Calculated properties

AlSi2Se6 (space group C222) by MACE-MPA-0 (machine-learned potential) (remark: doubtful: it relaxed to a cell whose proportions differ from the given one's by over 8%) → frequency of the lowest Γ-point optical mode (negative values denote imaginary frequencies) -37.94 cm^-1